With r²SCAN+rVV10, we obtain for Ca2CdSnBr8 (P2/m) a Vzz(Ca) of -0.62 ×10²¹ V/m², an EFG asymmetry parameter η at the Ca site of 0.75, a magnitude of the Ca quadrupole coupling constant of 0.616 MHz, a highest NQR transition frequency for Ca of 0.124 MHz, a Vzz(Cd) of 2.45 ×10²¹ V/m² and an EFG asymmetry parameter η at the Cd site of 0.35.
With r²SCAN, we obtain for Mn3C (Pnma) a d ln M/d ln V of 1.22 and a bulk modulus B of 112 GPa.
Calculations on Ta3Cr8Al (P3m1) with r²SCAN yield a real part of the dielectric constant at a wavelength of 633 nm of 8.2 and an imaginary part of the dielectric function at 633 nm of 35.
Calculations on CoCrTe6 (R-3) with r²SCAN yield a 5p orbital population per Te atom (occupied states) of 4.1 and a barycentre of the filled part of the Te 5p band referenced to the Fermi energy of -3.23 eV.